Computed values

Ir$_2$ULi [Fm$\bar{3}$m, no. 225] / PBE / formation enthalpy -0.36 eV per atom
Ba$_2$SiO$_3$S [R$\bar{3}$m, no. 166] / PBE / D$_{calc}$ 4.00 g cm⁻³ / cohesion energy 5.53 eV per atom
PtKRbC$_2$ [P2$_1$/m, no. 11] / r2SCAN+rVV10 / total magnetic moment per atom 0.00 μ_B/atom
CaH$_2$F$_4$ [I$\bar{4}$2d, no. 122] / PBE / total magnetic moment per atom 0.00 μ_B/atom